DFT results

a substrate-free HfO₂ film 6 cation layers thick, cut parallel to the (-111) plane of the monoclinic P21/c crystal (2×1 cell, bare faces, 2 lanthanum in place of hafnium and 1 oxygen vacancy per 87 Å² cell, dopants in the first cation layer from the surface) was studied in r²SCAN on r²SCAN+rVV10 geometries (remark: the same calculation in r2SCAN+rVV10 missed its lab check), where its segregation energy from the film's middle (negative if favorable) equals -1.955 eV per La.